First-principles data

We ran r²SCAN on an iron interstitial in 3C-silicon carbide (net charge +2 e) and found that its isotropic on-site force constant of Fe is 33.6 eV/Å².